Ccce AuSn4(010) on P41212 TeO2(101) was studied in r²SCAN+rVV10, where its shortest distance across equals 2.14 Å and its interface dipole equals 0.20 eV. a cubic NbN(100)/orthorhombic Sb$_{2}$S$_{3}$(100) junction was studied in r²SCAN+rVV10, where its shortest distance across equals 2.50 Å and its interface dipole equals -1.17 eV.